DFT results

Task: estimate the r2SCAN result for ReNa₃N₃ in #14.
Answer: formation enthalpy -0.47 eV/atom

Task: estimate the r2SCAN+rVV10 result for AgZn₂O₄B in #1.
Answer: formation enthalpy -1.63 eV/atom

Q: What does PBEsol give for PbBe₈Si₈Sb₁₅ in #5?
A: The formation enthalpy is 0.13 eV/atom.

Task: estimate the r2SCAN+rVV10 result for rock-salt ScAs in Fm-3m.
Answer: formation enthalpy -1.61 eV/atom
Experimentally, it has a formation enthalpy of -268 kJ/mol (298 K).

Task: estimate the HSE06 result for PdSrF₄ in #140.
Answer: formation enthalpy -2.77 eV/atom

Task: estimate the r2SCAN result for Ba2SrB18 in P4/mmm.
Answer: formation enthalpy -0.51 eV/atom

Q: What does r2SCAN+rVV10 give for GaAl2Sb3 in Cc?
A: The formation enthalpy is -0.22 eV/atom.

Task: estimate the HSE06 result for V₄TlO₈ in #8.
Answer: formation enthalpy -2.43 eV/atom

Q: What does r2SCAN give for covellite CuS in P63/mmc (no spin)?
A: The formation enthalpy is -0.29 eV/atom.
Experimentally, CuS (covellite, P63/mmc) has a formation enthalpy of -53.1 kJ/mol (298.15 K).

Task: estimate the r2SCAN result for AgMgGaSe3 in C2221.
Answer: formation enthalpy -0.84 eV/atom

Q: What does r2SCAN+rVV10 give for LiTlHPO3 in C2?
A: The formation enthalpy is -1.81 eV/atom.

Q: What does r2SCAN give for Ga₂Mg₆Sr in #12?
A: The formation enthalpy is -0.14 eV/atom.

Task: estimate the r2SCAN result for ordered Ta₀.₅Nb₀.₅O₂ in #65.
Answer: formation enthalpy -2.78 eV/atom

Task: estimate the r2SCAN result for alpha-Bi₂O₅Se in #39.
Answer: formation enthalpy -1.20 eV/atom
In experiments on it, the formation enthalpy is -902.5 kJ/mol (298.15 K, determinations scatter widely, none recommended, solution calorimetry).

Q: What does r2SCAN+U give for PtCoLa₂O₆ in #14?
A: The formation enthalpy is -2.47 eV/atom.

Q: What does HSE06 give for ordered GaAs₀.₁₂₅P₀.₈₇₅ in #216?
A: The formation enthalpy is -0.51 eV/atom.

Q: What does r2SCAN give for SnLa₈Sr₂Si₅O₂₆ in #1?
A: The formation enthalpy is -3.42 eV/atom.

Q: What does r2SCAN+rVV10 give for Mg3Rh2Cu in Cmmm?
A: The formation enthalpy is -0.38 eV/atom.

Task: estimate the r2SCAN+rVV10 result for CdIn4Bi4S in R3m.
Answer: formation enthalpy -0.14 eV/atom

Task: estimate the r2SCAN+rVV10 result for SnMgLi₂S₄ in #31.
Answer: formation enthalpy -1.22 eV/atom

Task: estimate the r2SCAN result for W₂B (tungsten hemiboride) in #63.
Answer: formation enthalpy -0.24 eV/atom
In the lab, W2B (tetragonal C16 CuAl2-type, I4/mcm) shows a formation enthalpy of -65.3 kJ/mol (298 K).

Task: estimate the r2SCAN result for Na₃OsO₆H₂ in #11.
Answer: formation enthalpy -1.46 eV/atom

Task: estimate the r2SCAN result for Nb₄TiC₄ in #12.
Answer: formation enthalpy -0.77 eV/atom

Q: What does r2SCAN give for LaBa₃O₄ in #166?
A: The formation enthalpy is -2.79 eV/atom.

Q: What does HSE06 give for ScTaN2 in P63/mmc?
A: The formation enthalpy is -1.79 eV/atom.

Task: estimate the r2SCAN result for orthorhombic palladium monogermanide.
Answer: formation enthalpy -0.42 eV/atom

Task: estimate the r2SCAN+rVV10 result for BiSrO₂Cl in #63.
Answer: formation enthalpy -2.29 eV/atom

Q: What does r2SCAN give for Ir₃B₂ in #43?
A: The formation enthalpy is -0.21 eV/atom.

Q: What does r2SCAN give for Li6Si in R-3m?
A: The formation enthalpy is -0.15 eV/atom.

Q: What does r2SCAN give for Al₂Zn₂O₅ in #160?
A: The formation enthalpy is -2.48 eV/atom.

Q: What does r2SCAN+U give for Cr₃Mg₂O₈ in #186?
A: The formation enthalpy is -2.36 eV/atom.

Q: What does HSEsol give for Zn8Ge8Sb15Se in C2?
A: The formation enthalpy is -0.04 eV/atom.